First-principles data

At the r²SCAN level, BaCaAuN (barium calcium gold nitride) (space group Cmcm, #63) shows a magnitude of the Ca quadrupole coupling constant of 4.17 MHz, a position of the highest-frequency peak in the calcium NQR spectrum of 0.816 MHz, a main component V_zz of the EFG tensor at N of -0.91 ×10²¹ V/m², an asymmetry parameter η of the N EFG tensor of 0.23, a magnitude of the N quadrupole coupling constant of 0.448 MHz and a position of the highest-frequency peak in the nitrogen NQR spectrum of 0.362 MHz.